Relaxed structures from a DFT study of Si on Pt's site at the 1/2⟨110⟩ 60° dislocation in Pt (Fm-3m)

They can include metastable forms and reference structures, such as a clean host or a free molecule. Learned potentials proposed many of the starting structures, and made any amorphous part.

The defect in the dipole's cell (Pt629Si), relaxed in PBEsol with the first 426 atoms held:
630
Lattice="42.2779 0 -0.6929 1.1936 27.1104 0.6847 0 0 8.3149" pbc="T T T"
Pt 24.826 0.915 -0.37
Pt 19.886 1.14 -0.294
Pt 26.504 3.087 -0.287
Pt 14.929 1.365 -0.198
Pt 28.166 5.28 -0.194
Pt 23.306 5.441 -0.23
Pt 25.012 7.633 -0.173
Pt 39.349 7.726 -0.17
Pt 31.406 2.979 -0.138
Pt 41.211 3.319 -0.053
Pt 33.006 5.25 -0.098
Pt 37.839 5.403 -0.083
Pt 29.799 7.508 -0.136
Pt 34.577 7.553 -0.115
Pt 26.667 9.852 -0.117
Pt 36.293 3.096 -0.031
Pt 23.578 12.271 -0.046
Pt 20.491 14.74 0.061
Pt 22.11 16.962 0.119
Pt 6.497 8.136 0.16
Pt 23.827 19.183 0.162
Pt 19.104 19.406 0.208
Pt 20.867 21.591 0.25
Pt 3.283 10.302 0.276
Pt 22.611 23.738 0.27
Pt 24.325 25.874 0.278
Pt 1.832 7.935 0.397
Pt 19.376 26.111 0.375
Pt 3.902 3.552 0.641
Pt 0.425 5.613 0.55
Pt 2.385 1.282 0.67
Pt 5.384 5.79 0.67
Pt 7.409 1.505 0.841
Pt 27.291 0.828 1.023
Pt 22.359 1.022 1.047
Pt 17.409 1.259 1.143
Pt 24.053 3.176 1.091
Pt 12.444 1.446 1.191
Pt 28.954 3.017 1.151
Pt 19.124 3.394 1.151
Pt 9.064 3.68 1.159
Pt 30.59 5.237 1.244
Pt 25.738 5.352 1.16
Pt 20.866 5.542 1.173
Pt 15.929 5.752 1.247
Pt 27.405 7.556 1.227
Pt 22.625 7.728 1.214
Pt 41.734 7.829 1.162
Pt 33.849 3.011 1.324
Pt 14.135 3.605 1.255
Pt 35.419 5.313 1.308
Pt 40.266 5.507 1.277
Pt 10.762 5.854 1.346
Pt 32.19 7.507 1.269
Pt 36.963 7.631 1.253
Pt 17.899 7.949 1.26
Pt 13.284 8.148 1.343
Pt 24.306 9.941 1.27
Pt 19.616 10.17 1.302
Pt 25.925 12.167 1.324
Pt 42.171 1.156 1.377
Pt 38.747 3.204 1.353
Pt 8.763 8.133 1.436
Pt 14.958 10.408 1.369
Pt 21.236 12.392 1.36
Pt 16.558 12.638 1.411
Pt 22.828 14.614 1.423
Pt 2.049 26.11 1.411
Pt 7.009 26.345 1.436
Pt 10.299 10.499 1.458
Pt 11.866 12.784 1.473
Pt 18.149 14.861 1.467
Pt 13.451 15.044 1.499
Pt 8.742 15.061 1.545
Pt 19.773 17.083 1.526
Pt 15.062 17.283 1.539
Pt 10.327 17.362 1.539
Pt 7.154 19.589 1.536
Pt 3.893 21.74 1.505
Pt 8.726 21.892 1.52
Pt 5.439 24.047 1.453
Pt 5.625 10.413 1.583
Pt 7.17 12.741 1.56
Pt 4.032 14.919 1.631
Pt 5.595 17.263 1.58
Pt 21.477 19.298 1.577
Pt 16.719 19.502 1.596
Pt 11.931 19.631 1.558
Pt 23.322 21.483 1.603
Pt 13.566 21.857 1.617
Pt 25.098 23.625 1.606
Pt 10.327 24.161 1.561
Pt 4.186 8.041 1.68
Pt 0.937 10.184 1.742
Pt 2.468 12.557 1.679
Pt 18.426 21.693 1.653
Pt 20.14 23.853 1.695
Pt 15.229 24.049 1.711
Pt 21.849 25.993 1.715
Pt 11.971 26.372 1.709
Pt 16.908 26.219 1.792
Pt 2.878 5.714 1.933
Pt 1.406 3.435 2.005
Pt 4.893 1.414 2.082
Pt 6.46 3.672 2.175
Pt 24.826 0.915 2.402
Pt 19.886 1.14 2.478
Pt 9.943 1.492 2.474
Pt 26.504 3.087 2.484
Pt 21.594 3.28 2.498
Pt 23.306 5.441 2.541
Pt 14.929 1.365 2.573
Pt 31.406 2.979 2.634
Pt 16.637 3.508 2.587
Pt 28.166 5.28 2.577
Pt 18.411 5.65 2.59
Pt 8.079 5.824 2.644
Pt 29.799 7.508 2.636
Pt 25.012 7.633 2.599
Pt 39.349 7.726 2.602
Pt 20.252 7.835 2.617
Pt 36.293 3.096 2.741
Pt 41.211 3.319 2.719
Pt 11.615 3.668 2.662
Pt 33.006 5.25 2.674
Pt 37.839 5.403 2.688
Pt 13.394 5.828 2.683
Pt 34.577 7.553 2.657
Pt 15.576 8.061 2.684
Pt 26.667 9.852 2.654
Pt 21.955 10.049 2.667
Pt 17.285 10.295 2.717
Pt 23.578 12.271 2.726
Pt 11.017 8.177 2.773
Pt 12.629 10.482 2.798
Pt 18.898 12.518 2.77
Pt 14.214 12.732 2.826
Pt 20.491 14.74 2.833
Pt 2.986 23.939 2.84
Pt 4.534 26.236 2.789
Pt 6.497 8.136 2.932
Pt 7.97 10.47 2.898
Pt 9.519 12.784 2.899
Pt 15.803 14.967 2.87
Pt 11.096 15.078 2.904
Pt 22.11 16.962 2.891
Pt 17.423 17.193 2.923
Pt 7.96 17.331 2.938
Pt 12.695 17.344 2.923
Pt 23.827 19.183 2.934
Pt 4.767 19.512 2.939
Pt 9.541 19.634 2.925
Pt 6.312 21.83 2.886
Pt 11.142 21.902 2.95
Pt 7.883 24.131 2.87
Pt 9.486 26.403 2.935
Pt 3.283 10.302 3.048
Pt 4.817 12.664 3.001
Pt 6.387 15.004 2.968
Pt 19.104 19.406 2.98
Pt 14.325 19.58 2.967
Pt 20.867 21.591 3.021
Pt 15.994 21.783 3.035
Pt 22.611 23.738 3.042
Pt 12.779 24.121 3.044
Pt 24.325 25.874 3.05
Pt 17.681 23.958 3.103
Pt 19.376 26.111 3.147
Pt 1.832 7.935 3.169
Pt 14.443 26.308 3.173
Pt 0.425 5.613 3.322
Pt 2.385 1.282 3.441
Pt 3.902 3.552 3.412
Pt 5.385 5.79 3.442
Pt 7.409 1.505 3.613
Pt 27.291 0.828 3.794
Pt 22.359 1.022 3.818
Pt 17.409 1.259 3.915
Pt 28.954 3.017 3.923
Pt 24.053 3.176 3.863
Pt 19.124 3.394 3.923
Pt 9.064 3.68 3.931
Pt 25.738 5.352 3.931
Pt 20.866 5.543 3.944
Pt 41.734 7.829 3.933
Pt 12.444 1.446 3.963
Pt 14.135 3.605 4.027
Pt 30.59 5.237 4.016
Pt 40.266 5.507 4.048
Pt 15.929 5.752 4.018
Pt 32.19 7.507 4.04
Pt 27.405 7.556 3.998
Pt 36.963 7.631 4.025
Pt 22.625 7.728 3.986
Pt 17.9 7.949 4.032
Pt 24.306 9.941 4.042
Pt 42.171 1.156 4.149
Pt 33.849 3.011 4.096
Pt 38.747 3.204 4.125
Pt 35.419 5.313 4.079
Pt 10.763 5.854 4.118
Pt 13.284 8.148 4.114
Pt 19.616 10.17 4.074
Pt 14.958 10.408 4.14
Pt 25.925 12.167 4.095
Pt 21.236 12.392 4.132
Pt 8.763 8.133 4.208
Pt 10.299 10.499 4.23
Pt 16.558 12.638 4.183
Pt 11.866 12.784 4.245
Pt 22.828 14.614 4.195
Pt 18.149 14.861 4.239
Pt 5.439 24.047 4.225
Pt 2.049 26.11 4.182
Pt 7.009 26.345 4.208
Pt 7.17 12.741 4.331
Pt 13.451 15.044 4.271
Pt 8.742 15.061 4.316
Pt 19.773 17.083 4.298
Pt 15.062 17.283 4.311
Pt 10.327 17.362 4.311
Pt 21.477 19.298 4.349
Pt 7.153 19.589 4.308
Pt 11.931 19.631 4.33
Pt 3.893 21.74 4.277
Pt 8.726 21.892 4.292
Pt 10.327 24.161 4.332
Pt 5.625 10.413 4.355
Pt 2.468 12.557 4.45
Pt 4.032 14.919 4.403
Pt 5.595 17.263 4.352
Pt 16.719 19.502 4.367
Pt 23.322 21.483 4.375
Pt 18.426 21.693 4.425
Pt 13.566 21.857 4.389
Pt 25.097 23.625 4.377
Pt 4.186 8.041 4.452
Pt 0.937 10.184 4.514
Pt 20.14 23.853 4.467
Pt 15.229 24.049 4.482
Pt 21.849 25.992 4.487
Pt 11.971 26.372 4.48
Pt 16.908 26.219 4.564
Pt 2.878 5.714 4.705
Pt 1.406 3.435 4.777
Pt 4.894 1.414 4.854
Pt 6.46 3.672 4.947
Pt 24.826 0.915 5.174
Pt 19.886 1.14 5.25
Pt 9.943 1.492 5.246
Pt 14.929 1.365 5.345
Pt 26.504 3.087 5.256
Pt 21.594 3.28 5.27
Pt 28.166 5.28 5.349
Pt 23.306 5.441 5.313
Pt 31.406 2.979 5.406
Pt 16.638 3.508 5.359
Pt 11.615 3.668 5.433
Pt 33.006 5.25 5.445
Pt 18.412 5.65 5.362
Pt 8.079 5.824 5.416
Pt 29.799 7.508 5.408
Pt 25.012 7.633 5.37
Pt 34.577 7.553 5.428
Pt 39.349 7.726 5.373
Pt 20.252 7.835 5.389
Pt 26.667 9.852 5.426
Pt 21.955 10.049 5.439
Pt 36.293 3.096 5.513
Pt 41.211 3.319 5.491
Pt 37.839 5.403 5.46
Pt 13.394 5.828 5.455
Pt 15.576 8.061 5.456
Pt 11.017 8.177 5.545
Pt 17.285 10.295 5.489
Pt 23.578 12.271 5.498
Pt 18.898 12.518 5.542
Pt 12.629 10.482 5.569
Pt 14.214 12.732 5.597
Pt 20.491 14.74 5.604
Pt 15.803 14.967 5.641
Pt 2.986 23.939 5.612
Pt 7.883 24.131 5.642
Pt 4.534 26.236 5.56
Pt 6.497 8.136 5.703
Pt 7.97 10.47 5.67
Pt 9.519 12.784 5.67
Pt 6.387 15.004 5.739
Pt 11.096 15.078 5.675
Pt 22.11 16.962 5.663
Pt 17.423 17.193 5.695
Pt 7.96 17.331 5.71
Pt 12.695 17.344 5.695
Pt 23.827 19.183 5.705
Pt 4.767 19.512 5.711
Pt 9.541 19.634 5.697
Pt 14.325 19.58 5.739
Pt 6.312 21.83 5.658
Pt 11.142 21.902 5.722
Pt 9.486 26.403 5.706
Pt 3.283 10.302 5.819
Pt 4.817 12.664 5.772
Pt 19.104 19.406 5.751
Pt 20.867 21.591 5.793
Pt 15.994 21.783 5.807
Pt 22.61 23.738 5.813
Pt 12.779 24.121 5.815
Pt 24.325 25.874 5.822
Pt 1.832 7.935 5.94
Pt 17.68 23.958 5.875
Pt 19.376 26.111 5.919
Pt 14.443 26.308 5.944
Pt 0.425 5.613 6.093
Pt 2.385 1.282 6.213
Pt 3.902 3.552 6.184
Pt 5.385 5.79 6.213
Pt 7.409 1.505 6.384
Pt 27.291 0.828 6.566
Pt 22.359 1.022 6.59
Pt 24.053 3.176 6.634
Pt 17.409 1.259 6.687
Pt 12.444 1.446 6.735
Pt 28.954 3.017 6.695
Pt 19.124 3.394 6.695
Pt 9.064 3.68 6.702
Pt 25.738 5.352 6.703
Pt 20.866 5.543 6.716
Pt 41.734 7.829 6.705
Pt 14.135 3.605 6.798
Pt 30.59 5.237 6.788
Pt 40.266 5.507 6.82
Pt 15.929 5.752 6.79
Pt 32.19 7.507 6.812
Pt 27.405 7.556 6.77
Pt 36.963 7.631 6.797
Pt 22.625 7.728 6.758
Pt 17.9 7.949 6.803
Pt 24.306 9.941 6.814
Pt 19.616 10.17 6.846
Pt 42.171 1.156 6.921
Pt 33.849 3.011 6.867
Pt 38.747 3.204 6.897
Pt 35.419 5.313 6.851
Pt 10.762 5.854 6.889
Pt 13.284 8.148 6.886
Pt 14.958 10.408 6.912
Pt 25.925 12.167 6.867
Pt 21.236 12.392 6.904
Pt 8.763 8.133 6.98
Pt 10.299 10.499 7.002
Pt 16.558 12.638 6.954
Pt 11.866 12.784 7.017
Pt 22.828 14.614 6.966
Pt 18.149 14.861 7.011
Pt 13.451 15.044 7.042
Pt 3.893 21.74 7.048
Pt 5.439 24.047 6.996
Pt 2.049 26.11 6.954
Pt 7.009 26.345 6.979
Pt 5.625 10.413 7.126
Pt 7.17 12.741 7.103
Pt 8.742 15.061 7.088
Pt 19.773 17.083 7.07
Pt 5.595 17.263 7.123
Pt 15.062 17.283 7.083
Pt 10.327 17.362 7.083
Pt 21.477 19.298 7.12
Pt 16.719 19.502 7.139
Pt 7.153 19.589 7.08
Pt 11.931 19.631 7.101
Pt 23.322 21.483 7.147
Pt 8.726 21.892 7.063
Pt 25.097 23.625 7.149
Pt 10.327 24.161 7.104
Pt 4.186 8.041 7.224
Pt 2.468 12.557 7.222
Pt 4.032 14.919 7.174
Pt 18.426 21.693 7.196
Pt 13.566 21.857 7.16
Pt 20.14 23.853 7.239
Pt 0.937 10.184 7.286
Pt 15.229 24.049 7.254
Pt 21.849 25.992 7.259
Pt 16.908 26.219 7.336
Pt 11.971 26.372 7.252
Pt 1.406 3.435 7.549
Pt 2.878 5.714 7.477
Pt 4.893 1.414 7.625
Pt 6.46 3.672 7.718
Pt 9.943 1.492 8.018
Pt 21.594 3.28 8.042
Pt 16.637 3.508 8.131
Pt 18.411 5.65 8.134
Pt 11.615 3.668 8.205
Pt 8.079 5.824 8.187
Pt 13.393 5.828 8.227
Pt 20.252 7.835 8.16
Pt 15.576 8.061 8.227
Pt 21.955 10.049 8.211
Pt 11.017 8.177 8.317
Pt 17.285 10.295 8.261
Pt 12.629 10.482 8.341
Pt 18.898 12.518 8.314
Pt 4.533 26.236 8.332
Pt 7.97 10.47 8.442
Pt 14.214 12.732 8.369
Pt 9.519 12.784 8.442
Pt 15.803 14.967 8.413
Pt 11.096 15.078 8.447
Pt 6.312 21.83 8.429
Pt 2.986 23.939 8.384
Pt 7.883 24.131 8.414
Pt 4.817 12.664 8.544
Pt 6.387 15.004 8.511
Pt 17.423 17.193 8.467
Pt 7.96 17.331 8.482
Pt 12.695 17.344 8.467
Pt 4.767 19.512 8.483
Pt 9.541 19.634 8.468
Pt 14.325 19.58 8.511
Pt 11.142 21.902 8.493
Pt 9.485 26.403 8.478
Pt 15.994 21.783 8.578
Pt 17.68 23.958 8.647
Pt 12.779 24.121 8.587
Pt 14.443 26.308 8.716
Pt 29.763 0.771 -0.285
Pt 40.86 10.075 -0.264
Pt 42.398 12.444 -0.335
Pt 39.258 14.595 -0.26
Pt 36.136 9.883 -0.158
Pt 37.697 12.234 -0.209
Pt 31.404 9.776 -0.115
Pt 28.277 12.093 -0.074
Pt 32.99 12.079 -0.117
Pt 34.559 14.411 -0.128
Pt 34.727 0.789 -0.013
Pt 39.682 1.032 0.01
Pt 29.86 14.35 -0.043
Pt 25.169 14.498 0.013
Pt 31.43 16.635 -0.019
Pt 32.997 18.998 0.01
Pt 26.774 16.731 0.061
Pt 28.468 18.987 0.088
Pt 30.855 21.275 0.113
Pt 25.795 21.378 0.178
Pt 27.594 23.533 0.178
Pt 29.286 25.697 0.241
Pt 32.633 23.475 0.285
Pt 34.33 25.623 0.599
Pt 39.341 25.857 0.748
Pt 36.332 21.361 0.778
Pt 37.823 23.583 0.783
Pt 42.794 23.826 0.774
Pt 41.301 21.53 0.857
Pt 39.87 19.213 0.978
Pt 40.049 12.332 1.115
Pt 41.607 14.705 1.057
Pt 38.438 16.859 1.12
Pt 38.5 9.968 1.18
Pt 35.346 12.139 1.229
Pt 36.913 14.476 1.199
Pt 35.243 19.003 1.21
Pt 32.256 0.738 1.266
Pt 29.035 9.793 1.272
Pt 33.771 9.812 1.257
Pt 30.633 12.06 1.294
Pt 32.209 14.355 1.306
Pt 33.755 16.671 1.321
Pt 37.203 0.907 1.404
Pt 27.513 14.405 1.374
Pt 29.1 16.657 1.409
Pt 24.444 16.841 1.479
Pt 30.728 18.953 1.457
Pt 26.169 19.072 1.518
Pt 28.331 21.306 1.524
Pt 2.379 19.42 1.583
Pt 33.643 21.319 1.556
Pt 30.111 23.481 1.559
Pt 26.803 25.772 1.626
Pt 0.871 17.072 1.674
Pt 31.793 25.66 1.727
Pt 35.281 23.463 2.054
Pt 36.849 25.726 2.118
Pt 41.84 25.988 2.121
Pt 40.329 23.709 2.182
Pt 42.275 19.319 2.316
Pt 38.863 21.429 2.25
Pt 42.398 12.443 2.437
Pt 40.79 16.963 2.427
Pt 29.763 0.775 2.485
Pt 40.86 10.075 2.508
Pt 39.258 14.587 2.509
Pt 37.545 19.107 2.463
Pt 36.135 9.876 2.615
Pt 37.701 12.208 2.565
Pt 34.56 14.401 2.644
Pt 36.108 16.724 2.612
Pt 31.404 9.779 2.656
Pt 28.278 12.094 2.697
Pt 32.99 12.083 2.655
Pt 29.862 14.355 2.73
Pt 34.732 0.796 2.762
Pt 39.685 1.032 2.784
Pt 25.169 14.498 2.785
Pt 31.427 16.644 2.757
Pt 26.774 16.73 2.834
Pt 33.004 19.008 2.771
Pt 28.473 18.992 2.877
Pt 30.983 21.284 2.876
Pt 25.812 21.381 2.949
Pt 1.467 21.642 2.908
Pt 27.6 23.536 2.95
Pt 3.23 17.174 3.007
Pt 32.674 23.478 3.042
Pt 29.289 25.701 3.011
Pt 1.678 14.815 3.073
Pt 34.342 25.637 3.373
Pt 39.348 25.859 3.524
Pt 36.366 21.339 3.557
Pt 41.315 21.537 3.631
Pt 37.835 23.583 3.56
Pt 42.799 23.828 3.55
Pt 41.606 14.704 3.827
Pt 39.915 19.214 3.755
Pt 40.05 12.329 3.888
Pt 38.447 16.839 3.899
Pt 32.258 0.737 4.04
Pt 29.035 9.793 4.043
Pt 33.771 9.813 4.029
Pt 38.5 9.967 3.957
Pt 35.345 12.142 4.003
Pt 36.911 14.479 3.969
Pt 35.266 18.997 4.019
Pt 30.634 12.06 4.066
Pt 27.513 14.405 4.145
Pt 32.211 14.36 4.078
Pt 33.756 16.686 4.081
Pt 37.196 0.902 4.177
Pt 29.108 16.659 4.184
Pt 30.792 18.961 4.238
Pt 24.444 16.841 4.251
Pt 26.166 19.072 4.286
Pt 28.34 21.312 4.293
Pt 33.616 21.317 4.316
Pt 30.119 23.486 4.316
Pt 0.868 17.073 4.444
Pt 2.381 19.42 4.354
Pt 26.802 25.773 4.397
Pt 31.792 25.67 4.491
Pt 35.272 23.43 4.832
Pt 36.838 25.708 4.894
Pt 41.829 25.982 4.895
Pt 38.828 21.418 5.028
Pt 40.296 23.697 4.96
Pt 42.278 19.321 5.094
Pt 42.398 12.444 5.208
Pt 40.795 16.966 5.201
Pt 37.564 19.103 5.223
Pt 29.764 0.773 5.258
Pt 40.861 10.074 5.28
Pt 37.697 12.231 5.338
Pt 39.261 14.588 5.281
Pt 31.404 9.776 5.427
Pt 36.135 9.882 5.387
Pt 32.989 12.081 5.425
Pt 34.562 14.419 5.413
Pt 36.092 16.797 5.406
Pt 34.725 0.787 5.534
Pt 28.277 12.092 5.468
Pt 29.86 14.349 5.5
Pt 31.442 16.64 5.527
Pt 39.675 1.026 5.555
Pt 25.169 14.499 5.556
Pt 26.776 16.731 5.604
Pt 28.477 18.988 5.633
Pt 33.161 19.026 5.636
Pt 30.885 21.284 5.644
Pt 25.795 21.378 5.717
Pt 1.465 21.641 5.683
Pt 27.595 23.535 5.718
Pt 1.678 14.816 5.845
Pt 3.23 17.175 5.778
Pt 32.64 23.488 5.797
Pt 29.288 25.7 5.782
Pt 34.328 25.619 6.145
Pt 36.053 21.101 6.346
Pt 37.734 23.499 6.336
Pt 42.784 23.824 6.32
Pt 39.316 25.838 6.294
Pt 41.289 21.532 6.4
Pt 39.89 19.213 6.54
Pt 41.607 14.707 6.6
Pt 38.499 9.974 6.726
Pt 40.049 12.333 6.66
Pt 36.908 14.505 6.736
Pt 38.456 16.851 6.671
Pt 32.254 0.734 6.81
Pt 29.034 9.792 6.815
Pt 33.771 9.812 6.8
Pt 30.63 12.052 6.838
Pt 35.344 12.15 6.773
Pt 32.205 14.343 6.847
Pt 37.191 0.898 6.947
Pt 27.513 14.405 6.917
Pt 33.761 16.68 6.862
Si 35.251 18.834 6.859
Pt 29.106 16.656 6.951
Pt 24.445 16.841 7.022
Pt 30.763 18.952 6.972
Pt 26.164 19.071 7.057
Pt 2.38 19.421 7.128
Pt 28.293 21.303 7.062
Pt 33.38 21.327 7.115
Pt 30.1 23.482 7.093
Pt 0.87 17.074 7.217
Pt 26.802 25.772 7.169
Pt 31.784 25.661 7.27
Pt 35.217 23.402 7.583
Pt 40.293 23.698 7.72
Pt 36.822 25.693 7.657
Pt 41.825 25.982 7.663
Pt 38.818 21.42 7.785
Pt 37.441 19.136 7.938
Pt 42.269 19.32 7.864
Pt 40.795 16.967 7.978
Pt 36.098 16.759 8.147
Pt 3.23 17.175 8.55
Pt 1.458 21.641 8.451
Pt 1.678 14.816 8.616
